We ran rev-vdW-DF2 with HSE06 band edges on chromium in an interstitial position in 2H-tungsten diselenide (Δμi = 0 for all elements, relative to the elemental phases) (remark: a lower state may be missing; not checked against measurements) and found that its formation energy with Fermi level in mid gap is 2.54 eV and its most stable charge with Fermi level in mid gap is 1 e.
We ran HSE06 hybrid DFT on platinum in an interstitial position in α-tin monoxide (Δμi = 0 for all elements, relative to the elemental phases) (remark: an unsure finite-size correction; a lower state may be missing; a hybrid suits this metal reservoir poorly; not checked against measurements) and found that its formation energy with Fermi level in mid gap is 1.42 eV, its most stable charge with Fermi level in mid gap is 0.00 e and its formation energy with Fermi level at valence band top (charge 0) is 1.42 eV.
We ran rev-vdW-DF2 with HSE06 band edges on interstitial F in α-quartz GeO2 in P3121 (with the pure elements as reservoirs) (remark: a lower state may be missing; not checked against measurements) and found that its formation energy with Fermi level in mid gap is -0.13 eV and its most stable charge with Fermi level in mid gap is -1 e.
We ran rev-vdW-DF2 with HSE06 band edges on Pd on Si's site in beta-Si3N4 in P63/m (with the pure elements as reservoirs) (remark: not checked against measurements) and found that its formation energy with Fermi level in mid gap is 7.89 eV and its most stable charge with Fermi level in mid gap is -1 e.
When chlorine in an interstitial position in rock-salt magnesium oxide (Δμi = 0 for all elements, relative to the elemental phases) is calculated with rev-vdW-DF2 with HSE06 band edges (remark: a lower state may be missing; the guest may have taken a host atom's site; not checked against measurements), the formation energy with Fermi level in mid gap is 6.88 eV and the most stable charge with Fermi level in mid gap is 1 e.
When interstitial P in HfZrO4 in P21 (an ordered alloy, with the pure elements as reservoirs) is calculated with rev-vdW-DF2 with HSE06 band edges (remark: a lower state may be missing; not checked against measurements), the formation energy with Fermi level in mid gap is 4.49 eV and the most stable charge with Fermi level in mid gap is 3 e.
When Sc on Hf's site in monoclinic HfO2 in P21/c (with the pure elements as reservoirs) is calculated with rev-vdW-DF2 with HSE06 band edges (remark: not checked against measurements), the formation energy with Fermi level in mid gap is 0.66 eV and the most stable charge with Fermi level in mid gap is -1 e.
We ran HSE06 hybrid DFT on interstitial Zn in zinc-blende GaSb in F-43m (with the pure elements as reservoirs) (remark: an unsure finite-size correction; a lower state may be missing; not checked against measurements) and found that its formation energy with Fermi level in mid gap is 2.04 eV, its most stable charge with Fermi level in mid gap is 1 e, its formation energy with Fermi level at valence band top (charge +1) is 1.60 eV and its formation energy with Fermi level at valence band top (charge 0) is 2.05 eV.
We ran rev-vdW-DF2 with HSE06 band edges on Nb on Ge's site in diamond-cubic Ge in Fd-3m (with the pure elements as reservoirs) (remark: an unsure finite-size correction; not checked against measurements) and found that its formation energy with Fermi level in mid gap is 2.31 eV and its most stable charge with Fermi level in mid gap is 0.00 e.
We ran r²SCAN with HSE06 band edges on tantalum in an interstitial position in zinc-blende boron nitride (Δμi = 0 for all elements, relative to the elemental phases) (remark: a lower state may be missing; not converged with the cell's size; not checked against measurements) and found that its formation energy with Fermi level in mid gap is 19.41 eV and its most stable charge with Fermi level in mid gap is 1 e.
When gallium incorporated on the tantalum sublattice in LiNbO3-type lithium tantalate (Δμi = 0 for all elements, relative to the elemental phases) is calculated with r²SCAN with HSE06 band edges (remark: not checked against measurements), the formation energy with Fermi level in mid gap is 5.82 eV and the most stable charge with Fermi level in mid gap is -2 e.
We ran rev-vdW-DF2 with HSE06 band edges on antimony incorporated on the hafnium sublattice in hafnium silicate in I41/amd (Δμi = 0 for all elements, relative to the elemental phases) (remark: not checked against measurements) and found that its formation energy with Fermi level in mid gap is 8.12 eV and its most stable charge with Fermi level in mid gap is -1 e.
When ruthenium incorporated on the tin sublattice in rutile tin dioxide (Δμi = 0 for all elements, relative to the elemental phases) is calculated with r²SCAN with HSE06 band edges (remark: not checked against measurements), the formation energy with Fermi level in mid gap is 2.10 eV and the most stable charge with Fermi level in mid gap is 1 e.
We ran HSE06 hybrid DFT on copper in an interstitial position in 2H-tungsten disulfide in P63/mmc (Δμi = 0 for all elements, relative to the elemental phases) (remark: a lower state may be missing; not checked against measurements) and found that its formation energy with Fermi level in mid gap is 1.30 eV, its most stable charge with Fermi level in mid gap is 1 e and its formation energy with Fermi level at valence band top (charge +1) is 0.51 eV.
When sodium incorporated on the antimony sublattice in orthorhombic antimony triselenide in Pnma (at the 4c position, 6 × Se at ⟨d⟩ = 2.95 Å, Δμ = 0 for every species exchanged, relative to its elemental phase) is calculated with HSE06 hybrid DFT (remark: not checked against measurements), the formation energy with Fermi level in mid gap is -1.30 eV, the most stable charge with Fermi level in mid gap is -2 e, the formation energy with Fermi level at valence band top (charge 0) is -0.74 eV and the formation energy with Fermi level at valence band top (charge -2) is 0.16 eV.
We ran HSE06 hybrid DFT on La on Mg's site in rutile MgF2 in P42/mnm (with the pure elements as reservoirs) (remark: a hybrid suits this metal reservoir poorly; not checked against measurements) and found that its formation energy with Fermi level in mid gap is -0.96 eV, its most stable charge with Fermi level in mid gap is 1 e and its formation energy with Fermi level at valence band top (charge +1) is -5.69 eV.
We ran rev-vdW-DF2 with HSE06 band edges on carbon incorporated on the oxygen sublattice in bixbyite dysprosia (Δμi = 0 for all elements, relative to the elemental phases) (remark: the guest's 4f shell is frozen; not checked against measurements) and found that its formation energy with Fermi level in mid gap is 8.93 eV and its most stable charge with Fermi level in mid gap is 2 e.
We ran r²SCAN with HSE06 band edges on germanium incorporated on the silicon sublattice in 3C-silicon carbide (Δμi = 0 for all elements, relative to the elemental phases) (remark: not checked against measurements) and found that its formation energy with Fermi level in mid gap is 1.40 eV and its most stable charge with Fermi level in mid gap is 0.00 e.
When lanthanum incorporated on the titanium sublattice in anatase (titanium dioxide) (Δμi = 0 for all elements, relative to the elemental phases) is calculated with HSE06 hybrid DFT (remark: a hybrid suits this metal reservoir poorly; not checked against measurements), the formation energy with Fermi level in mid gap is 3.30 eV, the most stable charge with Fermi level in mid gap is -1 e, the formation energy with Fermi level at valence band top (charge +3) is 0.29 eV and the formation energy with Fermi level at valence band top (charge -1) is 5.14 eV.
When carbon incorporated on the tantalum sublattice in anosovite-type tantalum(V) nitride (8f Wyckoff site, 6 N neighbours at a mean 2.09 Å, elemental reservoirs) is calculated with rev-vdW-DF2 with HSE06 band edges (remark: not checked against measurements), the formation energy with Fermi level in mid gap is 5.96 eV and the most stable charge with Fermi level in mid gap is -1 e.
When zirconium incorporated on the gallium sublattice in ordered Ga0.125Al0.875N in Cm (chemically ordered alloy, elemental reservoirs (Δμi = 0 for all species)) is calculated with r²SCAN with HSE06 band edges (remark: not checked against measurements), the formation energy with Fermi level in mid gap is -1.12 eV and the most stable charge with Fermi level in mid gap is 1 e.
We ran r²SCAN with HSE06 band edges on interstitial K in rhombohedral BaTiO3 in R3m (with the pure elements as reservoirs) (remark: a lower state may be missing; not checked against measurements) and found that its formation energy with Fermi level in mid gap is 5.05 eV and its most stable charge with Fermi level in mid gap is 1 e.
When tin incorporated on the tellurium sublattice in alpha-antimony(III) telluride (at the 6c position, 3 × Sb at ⟨d⟩ = 3.00 Å, Δμ = 0 for every species exchanged, relative to its elemental phase) is calculated with HSE06 hybrid DFT (remark: an unsure finite-size correction; a lower state may be missing; not checked against measurements), the formation energy with Fermi level in mid gap is 0.52 eV, the most stable charge with Fermi level in mid gap is -2 e, the formation energy with Fermi level at valence band top (charge -1) is 0.94 eV and the formation energy with Fermi level at valence band top (charge -2) is 0.95 eV.
We ran HSE06 hybrid DFT on cadmium incorporated on the zirconium sublattice in monoclinic zirconium dioxide in P21/c (Δμi = 0 for all elements, relative to the elemental phases) (remark: a hybrid suits this metal reservoir poorly; not checked against measurements) and found that its formation energy with Fermi level in mid gap is 8.48 eV, its most stable charge with Fermi level in mid gap is -2 e, its formation energy with Fermi level at valence band top (charge 0) is 11.16 eV and its formation energy with Fermi level at valence band top (charge -2) is 13.74 eV.